formula & symmetry & system & method & remark & result \\
\hline
orthorhombic PdSbAs & Pmn2_1 & +1.6% biaxial strain in the (001) plane, other dimensions held & r²SCAN+SOC & - & density of states within about 0.2 eV of the Fermi level 0.373 states/eV per atom; energy relative to the unstrained cell 7.764 meV/atom; mean in-plane stress, positive in tension 3.516 GPa \\
tetragonal CrAl3 & I4/mmm & - & AM05 & not the ground state & density of states within about 0.2 eV of the Fermi level 0.591 states/eV per atom; mean Fermi velocity 1.948 10⁵ m/s; spin polarisation near the Fermi level 64.48 %; largest spin moment on one atom 1.075 μB \\
Al4N2PAs & R3m & - & HISS & - & density of states within about 0.2 eV of the Fermi level 0.025 states/eV per atom \\
trigonal MgPd3Ag2 & P-3m1 & - & hybrid DFT (HSE06) & - & density of states within about 0.2 eV of the Fermi level 0.175 states/eV per atom \\
hexagonal LuCuCd & P6_3/mmc & - & r²SCAN+SOC & - & density of states within about 0.2 eV of the Fermi level 0.583 states/eV per atom \\
beta-AuSe & - & +1% uniaxial strain along [001] & rVV10 & - & density of states within about 0.2 eV of the Fermi level 0.132 states/eV per atom; energy relative to the unstrained cell 0.230 meV/atom; uniaxial stress, positive in tension 0.272 GPa \\
Hf3ZrN4 & Cmmm & - & vdW-DF3-opt1 & - & density of states within about 0.2 eV of the Fermi level 0.317 states/eV per atom \\
tetragonal Ir3Cu & P4/mmm & - & vdW-DF-C09 & - & density of states within about 0.2 eV of the Fermi level 0.723 states/eV per atom; mean Fermi velocity 5.221 10⁵ m/s \\
B11 TiCu & - & -1.2% biaxial strain in the (100) plane & DFT (r2SCAN) & - & density of states within about 0.2 eV of the Fermi level 0.570 states/eV per atom; mean Fermi velocity 3.950 10⁵ m/s; energy relative to the unstrained cell 2.386 meV/atom; mean in-plane stress, positive in tension -2.353 GPa \\
tetragonal ZrTaW2Ge2 & P4mm & - & r²SCAN-L & - & density of states within about 0.2 eV of the Fermi level 0.709 states/eV per atom \\
Heusler FeCo2Ge & - & +1.6% uniaxial strain along [111] & LAK & - & density of states within about 0.2 eV of the Fermi level 0.147 states/eV per atom; spin polarisation near the Fermi level 99.23 %; largest spin moment on one atom 3.135 μB \\
monoclinic ordered WSi0.5Ge1.5 & C2 & on the lattice of Ti2SiGe3 & hybrid DFT (HSE06) & - & density of states within about 0.2 eV of the Fermi level 0.259 states/eV per atom \\
delta-Pd2Al3 & P-3m1 & +1% biaxial strain in the (11-20) plane & MVS & - & density of states within about 0.2 eV of the Fermi level 0.221 states/eV per atom \\
TiV3 & Fm-3m & - & r²SCAN+SOC & - & density of states within about 0.2 eV of the Fermi level 1.813 states/eV per atom; mean Fermi velocity 3.363 10⁵ m/s \\
cubic WN & Pm-3m & -2% biaxial strain in the (001) plane & DFT (PBEsol) & - & density of states within about 0.2 eV of the Fermi level 0.282 states/eV per atom; Drude plasma energy (mean over directions) 5.814 eV; Drude plasma energy (in the basal plane) 5.797 eV; Drude plasma energy (along c) 5.848 eV; resistivity times mean free path, ρλ (mean over directions) 10.48 10⁻¹⁶ Ω m²; resistivity times mean free path, ρλ (in the basal plane) 10.50 10⁻¹⁶ Ω m² \\
AuGeTe4 & C2/m & +2.4% biaxial strain in the (010) plane & DFT (PBEsol) & - & density of states within about 0.2 eV of the Fermi level 0.535 states/eV per atom; mean in-plane stress, positive in tension 1.899 GPa \\
Ti2AlN & P63/mmc & +3.38% shear strain between [0001] and [11-20] & HSE12s & - & density of states within about 0.2 eV of the Fermi level 0.366 states/eV per atom; energy relative to the unstrained cell 6.553 meV/atom; shear stress 4.866 GPa \\
tetragonal RhCoPd2As2 & P-4m2 & - & r²SCAN+rVV10 & - & density of states within about 0.2 eV of the Fermi level 0.167 states/eV per atom \\
cubic MgSc3O & Pm-3m & +4.5% shear strain between [110] and [001] & DFT-LDA & - & density of states within about 0.2 eV of the Fermi level 0.621 states/eV per atom; energy relative to the unstrained cell 8.444 meV/atom; shear stress 3.486 GPa \\
cubic V6RhSi & Pm-3 & - & DFT (PBEsol) & - & density of states within about 0.2 eV of the Fermi level 1.236 states/eV per atom; shear modulus (Hill average) 105.2 GPa; Young's modulus (Hill average) 272.6 GPa; elastic constant C11 385.4 GPa; elastic constant C12 140.7 GPa; elastic constant C44 95.12 GPa \\
A15 Nb3Ge & Pm-3n & +0.75% uniaxial strain along [110] & DFT (PBEsol) & - & density of states within about 0.2 eV of the Fermi level 1.346 states/eV per atom; uniaxial stress, positive in tension 1.008 GPa \\
cubic CuO & F-43m & -2.4% uniaxial strain along [110] & DFT-LDA & - & density of states within about 0.2 eV of the Fermi level 1.107 states/eV per atom; mean Fermi velocity 2.917 10⁵ m/s; energy relative to the unstrained cell 0.983 meV/atom; uniaxial stress, positive in tension -1.224 GPa \\
tetragonal Sr2CuAuO4 & P4/mmm & - & DFT (PBEsol) & - & density of states within about 0.2 eV of the Fermi level 0.819 states/eV per atom; spin polarisation near the Fermi level -14.42 %; shear modulus (Hill average) 33.29 GPa; Young's modulus (Hill average) 88.67 GPa; elastic constant C11 181.6 GPa; elastic constant C12 41.90 GPa \\
tetragonal MoPt2 & I4/mmm & - & GAM & doubtful: the average over energy may be far from the value at the Fermi level itself, and can even change the other way & density of states within about 0.2 eV of the Fermi level 0.890 states/eV per atom \\